First-principles data

an extra B atom in amorphous Ni60Nb40, relaxed from the largest voids, mean over sites
functional: PBEsol on r2SCAN geometries
remark: not checked against measurements; a learned potential made the glass
E_sol (ref. bulk B): -0.95 eV
insertion energy at the transition state of the easiest hop, with respect to bulk B: 0.06 eV

(001)-oriented polar orthorhombic ZrO2 (space group Pca2_1) between short-circuited titanium-terminated TiN(111) electrodes, 10 cation monolayers, rocksalt TiN epitaxially strained to the ferroelectric, atomically sharp interfaces, monodomain, P referenced to the Fm-3m fluorite phase
functional: TASK on r2SCAN+rVV10 geometries
remark: the same calculation in HSE06 missed its lab check; a band edge is near the Fermi level in r2SCAN+rVV10, so carriers may spill into the film; electrons in the film probably pin an interface's barrier
EC − EF at the interface that the polarisation points away from: 1.07 eV
Φn (P pointing toward the interface): 0.11 eV
hole injection barrier at the electrode from which the polarization points away: 4.07 eV
p-type SBH (polarization into the interface): 5.03 eV

silicon (100) (clean p(2×2) buckled-dimer starting surface, added fluorine coverage 13.5 nm⁻²), one impact of a neutral 25 eV He atom, normal incidence, b(F) = 0.72 Å and b(Si) = 1.81 Å, with F 1.0 Å above and Si 0.2 Å below the top, Ts = 0 K, taken at maximum projectile force
functional: PBEsol on r2SCAN geometries
remark: not checked against measurements; one trajectory, not a mean
potential energy change ΔE_pot from the resting slab and far-off projectile: 14.46 eV

an extra Sn atom in amorphous silicon oxycarbide with 9% C and no H, charge 0, mean over cells' lowest sites
functional: r2SCAN
remark: the glass is a bond-switching model
QB(Sn): 1.14 e
total spin magnetic moment: 0.0 μB